## Ia-3 In2O3 containing 1.9×10²¹ Mo atoms/cm³ in place of 6.25% of the In atoms, neutral dopant in a periodic supercell, site coordinated by 6 O, undoped r2SCAN lattice parameters, site symmetry -3, without SOC
HSE06 on r²SCAN geometries results
remark: not checked against measurements
calculated band gap of the undoped host: 2.587 eV